Computed values

LiYF4 (I41/a), (001) surface, 10.7 Å film
functional: MGGAC
computed electronic band gap: 8.27 eV
expt.: bulk LiYF4 (I41/a): optical gap 10.7 eV (single crystal, reflection spectra)

(110) tetragonal Au₂AgZn surface (P4/mmm), thickness t = 10.4 Å
functional: HSE
computed electronic band gap: 0.00 eV

orthorhombic NbRu₃Ni₂Al₄ (Amm2)
functional: r2SCAN-L
computed electronic band gap: 0.00 eV

(010) orthorhombic Al₂SSe₂ surface (Imm2), thickness t = 11.3 Å
functional: HSE
computed electronic band gap: 3.41 eV

orthorhombic AgSeSTaO₇ (Ama2)
functional: DFT-LDA
computed electronic band gap: 2.13 eV

orthorhombic In₃Al₂N₂P₃ (Imm2)
functional: HSE
computed electronic band gap: 1.03 eV

(110) tetragonal YZrN₂ surface (P4/mmm), thickness t = 4.7 Å
functional: HSE
computed electronic band gap: 0.00 eV

trigonal Y₂CF₂ (P3̄m1)
functional: HSE03+SOC
computed electronic band gap: 1.76 eV